First-principles data

- cyclo[CH2CH2CH2CHCH] adsorbed on Ru(10-11): detailed balance with unit sticking on r2SCAN+rVV10//rev-vdW-DF2 (remark: the same calculation in rev-vdW-DF2 missed its lab check on binding energies) log10 k_des (s⁻¹) at 200 °C -4.6, log10 k_des (s⁻¹) at 300 °C -0.7, log10 k_des (s⁻¹) at 400 °C 2.0